First-principles data

| Compound | Symmetry | System | Theory | Remark | Result |
|---|---|---|---|---|---|
| monoclinic WMoIrCo₄Cu | #6 | - | r2SCAN meta-GGA | - | density of electronic states g(E) within roughly 0.4 eV on either side of the Fermi level 0.858 states/eV per atom; enthalpy of mixing ΔH_mix from the Amm2 end members WMoIrCo₅ and WMoIrCu₅ 62.03 meV per atom |
| rhombohedral In₄Te₃ | #166 | Cl_Te center (site 2 of 2), 16.7% Cl doping | optB86b-vdW | - | density of electronic states g(E) within roughly 0.4 eV on either side of the Fermi level 0.363 states/eV per atom |
| hcp Al | P63/mmc | - | DFT (PBEsol) | doubtful | density of electronic states g(E) within roughly 0.4 eV on either side of the Fermi level 0.481 states/eV per atom |
| Hf2Ta2VC5 | R3m | N substituting for C (site 4 of 5), 6.67% N | r2SCAN meta-GGA | - | density of electronic states g(E) within roughly 0.4 eV on either side of the Fermi level 0.289 states/eV per atom |
| cubic W₇Mo | #200 | - | DFT (PBE) | - | density of electronic states g(E) within roughly 0.4 eV on either side of the Fermi level 0.436 states/eV per atom |
| NbSSe | - | Br_Se center in a sheet, 25% Br doping | RPBE | - | density of electronic states g(E) within roughly 0.4 eV on either side of the Fermi level 0.529 states/eV per atom |
| monoclinic GeSi₃C₃Sn | #8 | P_Si center (next to 4 C), 8.33% P doping | DFT-LDA | - | density of electronic states g(E) within roughly 0.4 eV on either side of the Fermi level 0.139 states/eV per atom |
| orthorhombic Nb₃MoN₄ | #25 | Sb_Nb center (site 3 of 3), 8.33% Sb doping | DFT (PBEsol) | - | density of electronic states g(E) within roughly 0.4 eV on either side of the Fermi level 0.283 states/eV per atom |
| hexagonal TaNbN₂ | #174 | - | r2SCAN meta-GGA | doubtful | density of electronic states g(E) within roughly 0.4 eV on either side of the Fermi level 0.117 states/eV per atom |
| monoclinic NiAu₃ | #12 | - | DFT (PBEsol) | doubtful: the average over energy may be far from the value at the Fermi level itself, and can even change the other way | density of electronic states g(E) within roughly 0.4 eV on either side of the Fermi level 0.695 states/eV per atom |
| CdSnSeTe | R3m | neutral Se interstitial, 28-atom cell | DFT (PBE) | - | density of electronic states g(E) within roughly 0.4 eV on either side of the Fermi level 0.148 states/eV per atom |
| cubic Ti₄C₃N | #221 | neutral N_C center, 32 atoms per supercell | r2SCAN meta-GGA | - | density of electronic states g(E) within roughly 0.4 eV on either side of the Fermi level 0.241 states/eV per atom |